Simulation summary

| Compound | Case | Functional | Remark | Result |
|---|---|---|---|---|
| adsorbate-free Ge(100) with buckled Ge-Ge dimers in a p(2×2) arrangement | N atom (in C2H6N; bonded to 2 C, and to Ge of the surface) of the adsorbed product of the step Sn(NMe2)4 → Sn(NMe2)3* + NMe2*, at a coverage of 0.78/nm² | r2SCAN+rVV10 | the product may have lower forms | bond length N-C 1.45 Å; bond length N-Ge (to the surface) 1.88 Å; height above the adsorbate-free surface's top heavy atom 1.4 Å |
| hydroxylated hexagonal La$_2$O$_3$(0001) (10.0 OH/nm²) | N atom (in C8H24N4Ta; bonded to 2 C and Ta; accepting an H bond from O; one of 4 alike) of the adsorbed product of the step O-H* + Ta(NMe2)5 → O-Ta(NMe2)4* + HNMe2, at a coverage of 0.83/nm² | r2SCAN+rVV10 | one of several forms of this termination; the surface is metastable, as it has a lower form; the product may have lower forms | bond length N-C 1.45 Å; bond length N-Ta 2.17 Å; hydrogen-bond length from H to its acceptor (accepted from O) 2.06 Å; height above the adsorbate-free surface's top heavy atom 1.8 Å |